Simulation summary

compound; system; functional; remark; result
amorphous In2O3 with one O atom replaced by N; at an O position whose bonds to In were 2.12, 2.13, 2.26 and 2.36 Å long before the defect was created; DD-PBE0; "a learned potential made the glass; not checked against measurements, and a related check on crystals missed; a single hole may be bound too weakly; one site in one model"; correlation energy U including structural relaxation -0.32 eV
gaseous Al(SiMe3)Cl; name: chloro(trimethylsilyl)aluminium; binary-encounter-Bethe (BEB) theory on Hartree-Fock orbitals with an ωB97M-V threshold; not checked against measurements; "maximum total ionisation cross section by electron impact 18.7 Å²; electron kinetic energy at the ionisation cross-section peak (E_peak) 64 eV"
Ag(111) + 4.6 I/nm² (adsorbed on the bare surface); removal of one surface atom as AgI(g), surface unit cell of 0.86 nm²; rev-vdW-DF2//r2SCAN+rVV10; "not checked against measurements; an upper bound"; removal energy at the easiest site found, with any ligands taken from the surface 3.33 eV
the gas-phase dissociation AuCl(PF3)⁻ → AuCl⁻ + PF3; -; ωB97M-V//ωB97X-D3(BJ); not checked against measurements; dissociation energy D_0 1.14 eV
the reaction AlH(CH3)2* → AlH(CH3)* + CH3* on Al/Rh-terminated RhAl(110); -; optB88-vdW//rev-vdW-DF2; "the same calculation in rev-vdW-DF2 missed its lab check; a bond is so stretched that an adsorbate may be little more than its pieces; only an estimate, as no saddle converged"; transition-state energy relative to the adsorbed reactant 0.29 eV
reaction of H3PO4 with Si(CH3)2(NH2)–NHSiH3 (model compound for SiCN) that cleaves the Si–N linkage in aqueous solution; microsolvated by 3 extra waters, 1 mol/L etchant, associative route; PBE0-D3(BJ)/SMD//B3LYP-D4; "this method missed its lab check; ωB97M-V's Si-N barriers are far below those from measured etch rates"; "Gibbs free energy barrier at 25 °C (largest rise from the reactants or any preceding minimum) 37.0 kJ/mol; log10 of the per-bond transition state theory rate in s⁻¹ at 25 °C in 1 M etchant 6.3"
polar orthorhombic HfO2 doped with 6.25% Sc (cation-site basis) with both compensating (1.56%) and uncompensated (1.56%) vacancies on the O sites; σ = 0, one Hf30Sc2O62 SQS supercell, coherent polarization reversal with polar/spacer layer exchange; r²SCAN; "not checked against measurements; another path to the same state is lower"; polarization reversal barrier 81.5 meV per formula unit
the aqueous equilibrium [Zn(H2O)6]²⁺ + C3H6NO2⁻ ⇌ [Zn(C3H6NO2)(H2O)4]⁺ + 2 H2O; ligand, in any protonation state: β-alaninate; PBE0-D3(BJ)/SMD//B3LYP-D4 with 12 explicit outer waters; "the same calculation in ωB97M-V/SMD missed its lab check; the method's mean absolute error on like measurements is 2.2 log units"; log10 of the stability constant at 25 °C 7.0